Calculated properties

We ran HSE06 on the H-Zn pair (H_i–Zn_Ga) in cubic GaP (charge -1, spin 1/2, about Cs symmetry, nucleus: P with 1 H at 1.51 Å, 3 Ga at 2.34 to 2.58 Å and 1 Zn at 2.42 Å, 2.58 Å from the atom with the most spin) (remark: this charge is never the stable one; the isotropic part lacks core polarization) and found that its ³¹P isotropic hyperfine interaction a_iso is 366 MHz and its axial hyperfine parameter b of phosphorus-31 (with A∥ = a + 2b) is -23.7 MHz.